Calculated properties

With HSE06 on r²SCAN geometries, we obtain for an O atom (bonded to 3 Ga; 2.71 Å from the defect) at interstitial H (charge +1; as a hydroxyl; nearest metals Ga at 2.5 Å, Ga at 2.6 Å, In at 2.8 Å, Ga at 2.8 Å and In at 2.9 Å) in amorphous In-Ga oxide (In:Ga = 1:5) (remark: such values missed their lab check; a learned potential made the glass) a ¹⁷O quadrupole coupling constant (C_Q) of 5.78 MHz.

With DD-r²SCAN, we obtain for a complex of a Ga-on-As antisite defect and a Mg substitutional on Ga in GaAs (lowest-energy configuration for each charge state) (remark: one charge would lose its carrier to a band) an ε(0/3+) − Ev of -0.06 eV, a pressure coefficient of ε(+3/0) − EV of -21 meV/GPa and a pressure coefficient of the (+3/0) transition level relative to the conduction band, as depth below the CBM of 135 meV/GPa.

With LC-ωPBE-D3(BJ)/SMD//B3LYP-D4, we obtain for Ge–O bond cleavage in Ge(OH)3-OGe(OH)3 (a cluster model of GeO2) by F⁻ in aqueous solution (2 additional explicit water molecules, 1 M etchant, associative mechanism) (remark: this method missed its lab check; the change with temperature is unreliable) a log10 of the pseudo-first-order Eyring rate constant per bond in s⁻¹ at 80 °C and 1 mol/L etchant of 3.9.

With r²SCAN ΔSCF on r²SCAN+rVV10 geometries, we obtain for a C atom (in C2H5Zn; bonded to 2 H, C and Zn) of reacted ZnEt2 (split into C2H5Zn (on O) and C2H5 (on Zn)) on hydroxyl-covered wurtzite-type ZnO(0001) bearing 5.6 bridge-bonded OH groups per square nanometer (adsorption density 0.92 nm⁻²) (remark: not checked against measurements; the slab has an unscreened polarization field; other products may be lower) a CLS of C 1s relative to C bonded to 2 H, C and Zn in diethylzinc vapour of -2.55 eV, an initial-state contribution to the C 1s core-level shift relative to C bonded to 2 H, C and Zn in gas-phase ZnEt2 of -1.54 eV and a final-state (screening) part of the C 1s shift (relative to C bonded to 2 H, C and Zn in gaseous ZnEt2) of -1.01 eV.

Calculations on the reaction O-SiH3* + glycol → O-SiH2(OCH2CH2OH)* + H2 (co-reactant's ligand exchange; following O-H* + SiH3(NiPr2) → O-SiH3* + HNiPr2; the grafted Si is bonded to one O of the surface) on α-cristobalite SiO2(101) with 4.9 single silanols per nm² (1.63 nm² cell) with rev-vdW-DF2//r²SCAN+rVV10 (remark: r2SCAN+rVV10 missed its lab check on barriers; a higher saddle may lie on the way) yield an Ea (from the adsorbed state) of 1.43 eV, a transition-state energy relative to the separated reactants of 0.45 eV and an Ea,rev (from adsorbed products) of 1.95 eV.

With a mean-field microkinetic model on RPBE//rev-vdW-DF2 (worse than guessing on published processes), we obtain for thermal ALD growth of Rh on the (211) facet of rhodium by successive exposures to (cycloocta-1,5-diene)(ethylcyclopentadienyl)rhodium, O3 and H2 (doses: 10 Pa for 2 s then 100 Pa for 10 s then 100 Pa for 10 s, with 5 s purges, cod: 1,5-cyclooctadiene) (remark: this model missed its lab check; every site acts as a step edge in the model; the precursor already loosens a ligand as it lands; the model has no sink for the precursor's carbon, so any that stays limits growth; saturation is unsure, as dense layers rebuild the surface; etching; that may be false, as this functional puts deposition too far uphill; the outcome rests on a by-product's vapour pressure, which is very unsure; etching may be this functional's error) a net growth per cycle of rhodium at a deposition temperature of 400 °C of -3.1 atoms/nm².

With HSE06 on r²SCAN geometries, we obtain for an In atom (bonded to 5 O at 2.09 to 2.17 Å) in non-crystalline In–Ga–Zn oxide with [In]:[Ga]:[Zn] = 3:2:1 (quenched sample no. 7, free of defects) (remark: such values missed their lab check, which had only other elements; a learned potential made the glass) a ¹¹⁵In NQCC (C_Q) of 304 MHz.

Calculations on substitutional Mg on the Si site 0.5 Å below the Si/Ti-terminated C54-TiSi2(131) surface (a < b < c setting) with RPBE on rescaled rev-vdW-DF2 geometries (remark: the same calculation in rev-vdW-DF2 missed its lab check on pure metals) yield a substitutional energy of Mg at the Si site (μ_Mg and μ_Si from the pure solids) of 0.47 eV and a segregation energy relative to the equivalent site 4.6 Å below the surface (negative if this site is favored) of -1.07 eV.

Calculations on a surface Co atom (bonded to 9 Co, and to Zn of the adsorbate; level with the adsorbate-free surface's top heavy atom; one of 3 alike) beside reacted ZnMe2 (split into CH3Zn (on Co) and CH3 (on Co)) on adsorbate-free Co (0001) facet (adsorption density 1.19 nm⁻²) with r²SCAN on r²SCAN+rVV10 geometries (remark: other products may be lower) yield a Bader atomic charge q(Co) in the electronic ground state of -0.09 e, a Bader charge on Co in the core-hole state, including the charge of the hole of -0.17 e, a ground-state spin moment on the cobalt atom of 1.79 μ_B and a spin moment on the cobalt atom in the core-hole final state of 0.47 μ_B.

With PBEsol ΔSCF on r²SCAN+rVV10 geometries, we obtain for a Cl atom (in Cl3Sn; bonded to Sn; accepting an H bond from O; one of 3 alike) of reacted SnCl4 (split into Cl3Sn (on Si) and Cl (on Si)) on Si(100)-(2×1) with one OH and one H coadsorbed on each dimer in a non-alternating arrangement along the row (adsorption density 0.85 nm⁻²) (remark: not checked against measurements; the surface is metastable, as it has a lower form; other products may be lower) a chemical shift ΔEb of the chlorine 2p3/2 binding energy relative to chlorine bonded to tin in SnCl4 vapour of -2.92 eV.

Calculations on an O atom (bonded to 2 In and 1 Ga; 2.98 Å from the defect) at an O vacancy (charge +2; the missing O was bonded to 1 In and 2 Ga; nearest metals Ga at 2.1 Å, In at 2.3 Å, Ga at 2.4 Å, Ga at 3.0 Å and In at 3.5 Å) in non-crystalline In-Ga oxide of metal composition In:Ga = 1:1 with DFT (r2SCAN) (remark: such values missed their lab check; a learned potential made the glass) yield a ¹⁷O quadrupole coupling constant (C_Q) of 5.47 MHz and an asymmetry parameter of the nuclear quadrupole interaction of 0.26.

With HSE06 ΔSCF on r²SCAN+rVV10 geometries, we obtain for a Si atom (bonded to 2 H and 2 N) of intact adsorbed SiH2(NEt2)2 on Al2O3 (amorphous, 7.2 surface OH per nm²) (adsorption density 0.45 nm⁻²) (remark: not checked against measurements; one small patch, and a learned potential made the glass; the surface is metastable, as it has a lower form) a core-electron binding-energy shift, Si 2p3/2, relative to Si bonded to 2 H and 2 N in SiH2(NEt2)2 gas of 0.35 eV.

With HSE06-D3(BJ)//r²SCAN+rVV10, we obtain for the etch step HF(g) → F (on 1 Ga) + H (on 1 As) (HF splitting its H-F bond, starting over Ga and As) on pristine In0.5Ga0.5As(110) (periodic slab with a lateral area of 1.46 nm²) (remark: not checked against measurements; the alloy is an ordered stand-in) a reactant adsorption energy (negative if bound) of -0.51 eV, a product energy minus the sum of the isolated reactant energies of -0.59 eV and a reaction energy of the same dissociation, from separated reactants to the lowest product found (bonding may differ from the equation) of -0.83 eV.

Calculations on the gas-phase dissociative electron attachment e⁻ + TeMe(NiPr2) → Te(NiPr2) + CH3⁻ with r²SCAN-D4//ωB97X-D3(BJ) (remark: not checked against measurements) yield a thermodynamic threshold energy at 0 K of 1.90 eV.

Calculations on Sn on Nb's site in Nb2N (P-31m) (rich limits set by the pure elements or spontaneous vacancies, ignoring other compounds) with optB86b-vdW on r²SCAN geometries (remark: not checked against measurements) yield a dissolution energy of Sn from bulk Sn (Nb-rich) of 3.16 eV and a dissolution energy of Sn from bulk Sn (N-rich) of 1.59 eV.

With PBEsol on HSE06 geometries, we obtain for a complex of a N substitutional on O and a N substitutional on O in anatase (TiO2) (charge +1, spin 1/2, about Cs symmetry, nucleus: Ti with 5 O at 1.93 to 2.01 Å and 1 N at 2.05 Å, 2.05 Å from the atom with the most spin) (remark: not checked against measurements; this charge is never the stable one) an e²qQ/h of ⁴⁷Ti of 14.8 MHz.

With DD-r²SCAN, we obtain for a complex of a S substitutional on C and the F interstitial in 4H-SiC (lowest-energy configuration for each charge state) (remark: not checked against measurements) a relaxation volume in charge state +1 with the Fermi level at the valence band maximum of 17.3 Å3, a relaxation volume ΔV_rel of the +1 charge state, Fermi energy at the conduction band edge of 17.8 Å3, a slope of defect formation energy vs. (001) biaxial tensile strain, charge state +1, Fermi level at VBM of -477 meV/%, a minimum ∂E_form/∂ε over orientations, uniaxial tension along [100] with lateral relaxation, charge state +1, Fermi level at Ev of -191 meV/% and a max. dE_f/dε over orientations (uniaxial stress ∥ [100], tensile ε > 0, q = +1, EF = E_VBM) of -189 meV/%.

Calculations on yttrium interstitial in amorphous Ti38B25N37 (optimized from starting points in the largest free-volume pockets, avg. over sites) with RPBE on r²SCAN geometries (remark: not checked against measurements; a learned potential made the glass) yield an incorporation energy with respect to bulk Y of -0.90 eV.

With DD-PBE0 on HSE06 geometries, we obtain for Ba on Hf's site next to Nb on Hf's site in monoclinic HfO2 (P21/c) (charge -2, spin 1/2, about C1 symmetry, nucleus: Nb with 7 O at 1.92 to 2.38 Å, part of the defect and with the most spin) (remark: transition-metal guests' couplings missed their lab check; much of the isotropic part may be the PAW potential's error; the PAW potential put a test molecule's isotropic part far off; the orbital term is left out, and may be large) a ⁹³Nb Fermi contact hyperfine coupling a_iso of -254 MHz.

With ωB97M-V/SMD//B3LYP-D4, we obtain for the fifth intermediate in the aqueous cleavage of the Si-N bond of Si(NH2)2(OH)-NHSiH3 (a cluster model of silicon nitride) by OH⁻ (4 further explicit waters, etchant at 1 mol/L, associative path; at this point: adduct) a Si-N WBO (bond to leaving group) of 0.31, a q_IAO(central Si) of 1.72 e and an IAO partial charge of the leaving nitrogen atom of -0.94 e.

With RPBE, we obtain for diffusion of the interstitial N along the coincidence interface of IrAl(110) with O-terminated α-quartz SiO2(0001) (10:6 lattice match, 0° rotation, strains of 1.4% and -0.6% in SiO2) (remark: the same calculation in r2SCAN missed its lab check; an idealized interface) an energy of the defect at the boundary minus that of the same defect in bulk IrAl of -3.03 eV.

With DFT (r2SCAN), we obtain for Be on Ga's site next to Mg on Ga's site in wurtzite GaN (P63mc) (net spin 1 μB at charge -1 and 0 μB at charge -2) (remark: the pair isn't bound at some charges; from an extrapolated curve; such values missed their lab check) a ΔE_rel at q = -1, initial geometry q = -2 of 0.21 eV and a Huang–Rhys factor for lattice relaxation after the charge-state change -2 → -1, evaluated in charge state -1 of 3.8.

Calculations on the gas-phase dissociative electron attachment e⁻ + Co(acac)(C2H4) → Co(C2H4) + acac⁻ (acac: acetylacetonato) with B2GP-PLYP-D3(BJ)//ωB97X-D3(BJ) (remark: not checked against measurements; spin-contaminated; a ground state's spin is unsure) yield a thermodynamic threshold energy at 0 K of 2.11 eV.

With DFT (r2SCAN), we obtain for a complex of a C vacancy and the H interstitial in diamond (C) (total magnetization (μB): 2 for q = -1, 1 for q = -2) (remark: such energies were too low in their lab check) a vertical PL energy, conduction band electron captured by the defect at q = -1 of 0.37 eV, a vertical photoionisation energy for electron release from charge state -2 of 0.63 eV, a vertical PL energy, valence band hole captured by the defect at q = -2 of 3.73 eV and a vertical valence-band-to-defect transition energy, initial charge -1 of 3.99 eV.

With TASK on r²SCAN geometries, we obtain for Ge_Ga-doped α-Ga2O3 (R-3c) at 6.25% Ga-site occupancy (2.6×10^21 cm^-3) (periodic dopants in charge state q = 0, undoped lattice parameters from r2SCAN, w/o SOC) (remark: not checked against measurements) a height of the Fermi level above the conduction band bottom for rigid-band doping of the pure crystal to the same free-electron density of 1.726 eV and a density of states at the Fermi energy for a rigid-band model of the pristine host with equal electron density of 3.1e+21 per eV per cm³.

Calculations on a La substitutional on Nb in ζ-Nb2O5 with hybrid DFT (HSE06) yield a nearest-neighbour La–O distance, charge state +2 of 2.29 Å, a La off-site displacement, q = +2 of 0.40 Å, a nearest-neighbour La–O distance, charge state +1 of 2.25 Å, a La off-site displacement, q = +1 of 0.35 Å, a nearest-neighbour La–O distance, charge state 0 of 2.27 Å and a La off-site displacement, q = 0 of 0.41 Å.

With rev-vdW-DF2, we obtain for the elementary step *Al(CH3CH(CH2)CH3)(CH2CHCH2) → *Al(CH3CH(CH2)CH3) + *CH2CHCH2 on Ni2Al3(10-11) (Al termination) (remark: this method missed its lab check; the saddle has no imaginary mode on a rigid slab; the barrier may be too low, as DFT didn't follow the whole path) an activation barrier relative to the adsorbed reactant of 0.10 eV.

Calculations on tetragonal (P42/nmc) Hf0.5Zr0.5O2 with Sr on 3.12% of the cation sites and Ta on 6.25% of the cation sites (stress-free, one quasi-random Zr15Hf14Ta2SrO64 cell) with HSE06 on r²SCAN+rVV10 geometries (remark: the same calculation in r2SCAN+rVV10 missed its lab check; the tetragonal cell is distorted, and is tetragonal only on average) yield an energy above the polar orthorhombic phase (Pca2_1) of 33.7 meV per formula unit.

Calculations on the reaction H(surface) + 1/2 Br2(g) → Br(surface) + 1/2 H2(g) on Ge(110), with one H on each top Ge atom, after replacing 4.4 H per nm² by Br (1.36 nm² cell) with RPBE//r²SCAN+rVV10 (remark: r2SCAN+rVV10 missed its lab check on metals) yield a mean ΔE_rxn from zero up to this coverage of -0.99 eV.

Calculations on a neutral N atom on Si's site in clean Si(001)-2×1 terminated by a monolayer of P (2.36 nm² slab cell) with r²SCAN+rVV10 (remark: includes a rearrangement of the surface; the dopant has lost some of that site's bonds) yield a bond length averaged over all bonds from a second-atomic-layer N atom to the host lattice of 1.82 Å and a d̄(N–host), third layer, inter-row site of 1.84 Å.

With DFT (PBEsol), we obtain for the band of the antisymmetric Ga-O stretch of O bonded to three Ga and Zn (mixed with the Zn-O stretch of O bonded to three Ga and Zn; one mode per cell) at the reacting site before the step O-GaMe2* + H2O → O-GaMe(OH)* + CH4 (earlier: GaMe3 binds at O-H and loses Me as CH4) on amorphous InGaZnO4 with 6.9 OH per nm² (1.2 nm² cell) (remark: one small patch, and a learned potential made the glass) an avg. bond length (stretching bonds) of 2.019 Å.

With harmonic transition-state theory on r²SCAN+rVV10//rev-vdW-DF2, we obtain for the surface reaction HCOOH(ads) → HCO(ads) + OH(ads) on CH2CHCH2-covered Ir(211) (1.8 CH2CHCH2 per nm²) (simulation cell of 1.09 nm² in the surface plane) (remark: the same calculation in rev-vdW-DF2 missed its lab check on clean surfaces' barriers) a log10 k_fwd (s⁻¹) at 200 °C of 7.2, a log10 k_fwd (s⁻¹) at 300 °C of 8.1, a log10 k_fwd (s⁻¹) at 400 °C of 8.7 and a lg(k_rev/s⁻¹) at 300 °C, site-normalised, unit coverages of 0.4.